First-principles data

rev-vdW-DF2//r2SCAN+rVV10 predicts that EtOH adsorbed on graphite(0001) (adsorbed without dissociation, 0.77/nm²) has an energy of adsorption, negative when adsorption is favorable of -0.28 eV.

RPBE//rev-vdW-DF2 predicts that SiH3N(CH3)2 adsorbed on Ni/Si-terminated NiSi(111) precovered with 1.9 dmap per nm² (1.54 nm² cell, dmap: 1-dimethylamino-2-propoxide) (remark: the same calculation in rev-vdW-DF2 missed its lab check on clean surfaces; an adsorbed state may be short-lived; the layer has a lower arrangement that the search missed) has an Ead (negative = bound) of -0.15 eV.

ωB97M-V//r2SCAN+rVV10 predicts that hexafluoroacetylacetone (enol) adsorbed on fluorinated anatase TiO2(101), with 5.2 terminal F and 5.2 bridging F per nm² (adsorbed without dissociation, 0.86/nm²) (remark: not checked against measurements) has an energy of adsorption, negative when adsorption is favorable of -0.54 eV.

RPBE-D3//r2SCAN+rVV10 predicts that EtSH adsorbed on hydroxylated MgO(111), with 13.1 bridging OH per nm² (adsorbed without dissociation, 1.09/nm²) (remark: not checked against measurements) has an energy of adsorption, negative when adsorption is favorable of -0.55 eV.